Crystal  Space group  Theory  Calculated band gap [eV]
Ra2AuP  R-3m  HSE06  1.0